r2SCAN meta-GGA run on Ir2Rh2Ni [Immm] finished: ⟨ε2^inter⟩ (800–2500 nm) = 103
r2SCAN meta-GGA run on Pt15CuZn4 [P4/mmm] finished: ⟨ε2^inter⟩ (800–2500 nm) = 46